Calculated properties

crystal, symmetry, case, theory, remark, lowest optical phonon at the zone centre (negative if imaginary) [cm⁻¹]
hcp Ti, -, uniaxial strain ε = -0.5% along [11-20], MACE-MPA-0 (machine-learned potential), -, 110.3
CsVI3, P63/mmc, -, r2SCAN, not the ground state, 23.21
trigonal Au2Pt3, P-3m1, biaxially strained by +2% in the (11-20) plane, PET-OMAD-S (machine-learned potential), -, 20.14
orthorhombic Mo3B4, Immm, -, HSE06, -, 14.73
rhombohedral SmLiS2, R-3m, +2.25% [0001]/[11-20] shear strain, SevenNet-0 (machine-learned potential), -, 69.33
NbRuAl, P-6m2, -, r2SCAN, -, -114.6
rhombohedral GaPdSrBa, R3m, at 6 GPa, PBEsol, -, 97.97
MgPb2Ge2S5, R3m, -, PET-OMat-S (machine-learned potential), -, -60.60
rock-salt GaTe, Fm-3m, +4.5% shear strain between [001] and [110], PBEsol, -, 83.35
rhombohedral SnBaTe2, R-3m, -, PET-OMat-S (machine-learned potential), -, 42.76
monoclinic TiZrPt2S4Se4, C2/m, -, SevenNet-0+D3(BJ) (machine-learned potential), -, -29.20
orthorhombic ZnCdTe2, Pmm2, -, PBEsol, -, 27.77